{"formula": "YInTe2", "sg": "Pmmn", "xc": "r2SCAN+rVV10", "Y-site Vzz [×10²¹ V/m²]": 5.73, "asymmetry parameter of the electric field gradient at Y": 0.11, "In-site Vzz [×10²¹ V/m²]": -7.52, "asymmetry parameter of the electric field gradient at In": 0.20, "In quadrupolar coupling magnitude [MHz]": 140, "highest ν_NQR(In) [MHz]": 23.3}
{"formula": "Rb2NaInCl6", "sg": "Fm-3m", "xc": "r2SCAN+rVV10", "Rb-site Vzz [×10²¹ V/m²]": 0.00, "Na-site Vzz [×10²¹ V/m²]": 0.00, "In-site Vzz [×10²¹ V/m²]": 0.00, "Cl-site Vzz [×10²¹ V/m²]": 10.8, "asymmetry parameter of the electric field gradient at Cl": 0.00, "Cl quadrupolar coupling magnitude [MHz]": 21.3}
{"formula": "CuCrTe4", "sg": "P2/m", "xc": "r2SCAN+rVV10", "Cu-site Vzz [×10²¹ V/m²]": 0.86, "asymmetry parameter of the electric field gradient at Cu": 0.21, "Cu quadrupolar coupling magnitude [MHz]": 4.58, "highest ν_NQR(Cu) [MHz]": 2.31, "Cr-site Vzz [×10²¹ V/m²]": 0.87, "asymmetry parameter of the electric field gradient at Cr": 0.34}
{"formula": "Eu6AsO12", "sg": "R-3", "xc": "r²SCAN", "As-site Vzz [×10²¹ V/m²]": 1.90, "asymmetry parameter of the electric field gradient at As": 0.00, "As quadrupolar coupling magnitude [MHz]": 14.3, "highest ν_NQR(As) [MHz]": 7.14}
{"formula": "Pd4Al3Ge", "sg": "R3", "xc": "r²SCAN", "Al-site Vzz [×10²¹ V/m²]": -1.64, "asymmetry parameter of the electric field gradient at Al": 0.31, "Al quadrupolar coupling magnitude [MHz]": 5.82, "highest ν_NQR(Al) [MHz]": 1.72, "Ge-site Vzz [×10²¹ V/m²]": -5.43, "asymmetry parameter of the electric field gradient at Ge": 0.00}
{"formula": "La4AgGa", "sg": "P4/mcc", "xc": "r²SCAN", "Ga-site Vzz [×10²¹ V/m²]": 7.47, "asymmetry parameter of the electric field gradient at Ga": 0.00, "Ga quadrupolar coupling magnitude [MHz]": 30.9, "highest ν_NQR(Ga) [MHz]": 15.4}
{"formula": "SrCaGa2Sn2", "sg": "P63/mmc", "xc": "r²SCAN", "Sn-site Vzz [×10²¹ V/m²]": -9.79, "asymmetry parameter of the electric field gradient at Sn": 0.00}
{"formula": "Ba2RhPt3Sn4", "sg": "P-4m2", "xc": "r²SCAN", "Ba-site Vzz [×10²¹ V/m²]": -1.92, "asymmetry parameter of the electric field gradient at Ba": 0.72, "Ba quadrupolar coupling magnitude [MHz]": 11.0, "highest ν_NQR(Ba) [MHz]": 5.94, "Rh-site Vzz [×10²¹ V/m²]": 4.49, "asymmetry parameter of the electric field gradient at Rh": 0.00}